DFT results

Compound	Space group	System	Functional	Remark	Result	experiment
VRuIr6	P4332	-	r2SCAN	-	mean atomic volume 14 Å³/atom	-
Ba6ThO8	Fm-3m	-	r2SCAN	-	calculated density 5.92 g cm⁻³; energy relative to competing phases 32 meV per atom; E_coh 5.74 eV per atom	-
CaAu2O4	I41/a	-	B3LYP	-	theoretical direct gap E_g^dir 3.57 eV; theoretical band gap in the presence of spin-orbit coupling 3.41 eV; calculated density 8.72 g cm⁻³; energy relative to competing phases -166 meV per atom	-
Ga4SnO8	C2/m	(20-1) surface	r2SCAN	-	E_surf 0.8 J/m²	-
TlGaAlI3	P21/m	-	HSE06, on the structure from r2SCAN+rVV10	-	electronic contribution to the relative permittivity at the HSE06 level 8.01	-
Na4AgPO4	P21/c	-	r2SCAN	-	net magnetization 0.0 μB per atom	-
LiTiIrSn	F-43m	-	r2SCAN+rVV10	-	calculated density 9.92 g cm⁻³; energy relative to competing phases -87 meV per atom; E_coh 5.16 eV per atom	-
K2NaAlH2F4	I4/mmm	-	r2SCAN+rVV10	-	calculated density 2.66 g cm⁻³; energy relative to competing phases 14 meV per atom; E_coh 3.94 eV per atom	-
Zr2TiO3	P-62m	-	r2SCAN+U	-	ΔH_f -2.8 eV per atom	-
LiCa4GaAs4	P21	-	HSE06	-	ΔH_f -1.1 eV per atom	-
MgCdZnAs2	P3m1	-	r2SCAN+rVV10	-	bulk modulus B 64 GPa	-
pyrochlore Y2Ge2O7	Fd-3m	-	HSE06	-	theoretical direct gap E_g^dir 5.31 eV; theoretical band gap in the presence of spin-orbit coupling 5.19 eV	-
TiSiS	P4/nmm	-	r2SCAN	-	mean atomic volume 15 Å³/atom	-
KFe2P2	I4/mmm	j: 1.2, double counting: fixed, bands: r2scan, kelvin: 600	r2SCAN+DMFT at 600 K with J = 1.2 eV and a fixed double counting	-	relative change in ρ at one-tenth of the assumed scattering rate 20 %; paramagnetic DMFT electronic thermal conductivity at 600 K 6.2 W m⁻¹ K⁻¹	-
Ni3SiO6	R3	-	r2SCAN+U	-	calculated density 5.59 g cm⁻³; energy relative to competing phases 59 meV per atom	-
Bi6IrO12	R-3	(21-31) surface	r2SCAN	perhaps lowered by a distortion	E_surf 0.4 J/m²	-
NaInSe2	R-3m	-	r2SCAN+rVV10	-	net magnetization 0.0 μB per atom	-
Ge2SiSe3	P21/m	-	r2SCAN+rVV10	-	theoretical band gap 0.0 eV	-
CsDySb2Te5	Pnma	-	r2SCAN	4f moments left out	net magnetization 0.0 μB per atom	-
PKU-5 (Al4B6O15)	-	-	r2SCAN, Reuss's bound at 300 K	-	Reuss bulk modulus K_R at 300 K (r2SCAN) 100.4 GPa	-
diindium triselenide (In2Se3)	Cm	start: HSE06	GW (G₀W₀@HSE06)	-	theoretical band gap 1.5 eV	In2Se3 (phase not stated): band gap = 1.3 eV
CuSi2BAs4	I-4	-	r2SCAN	-	mean atomic volume 19 Å³/atom	-
Tl2Sn2TeS4	C2/c	-	r2SCAN+rVV10	-	net magnetization 0.0 μB per atom	-
Pd3SnO8	Pm	-	r2SCAN	-	bulk modulus B 78 GPa	-
FeSbO3	Cmc21	-	r2SCAN+U	-	net magnetization 0.0 μB per atom	-
CsICl2	P63/mmc	-	HSE06+D3	-	net magnetization 0.0 μB per atom	-
Na4CaFe3(PO4)4	P-1	-	r2SCAN+U	-	G 46 GPa; E 118 GPa	-
Mg2FeGaAl2O8	C2221	-	r2SCAN+U	-	calculated density 4.32 g cm⁻³; energy relative to competing phases 9 meV per atom	-
Nb6NiAl	Pm-3	-	linear response in PBEsol	-	electron-phonon coupling constant 2.58	-
calcium tellurate (CaTeO4)	Pbcn	-	HSE06	-	theoretical direct gap E_g^dir 4.35 eV	-
Fe3Ni	Fm-3m	-	r2SCAN	-	mean atomic volume 12 Å³/atom	-
PtP2	R-3m	-	r2SCAN+D4	-	ΔH_f -0.5 eV per atom	-